Computed values

Crystal & Symmetry & Theory & Heat of formation [eV/atom] \\
\hline
tetragonal Ti3MoRh2 & P4/mmm, No. 123 & r²SCAN & -0.65 \\
orthorhombic Ba2Ge3Si & Fmmm, No. 69 & r²SCAN & -0.50 \\
cubic TiTaFe2 & Fm-3m, No. 225 & r²SCAN & -0.14 \\
apatite-type Sr5(AsO4)3Cl & - & r²SCAN & -2.57 \\
tetragonal NiCoFeF6 & P42nm, No. 102 & r2SCAN+U & -2.40 \\
Cu2PdO4 & P-1 & r²SCAN & -0.56 \\
orthorhombic Zr5GeBi2 & Pbam, No. 55 & r²SCAN & -0.52 \\
monoclinic Tl6Br5F & C2/m, No. 12 & r2SCAN+rVV10 & -1.06 \\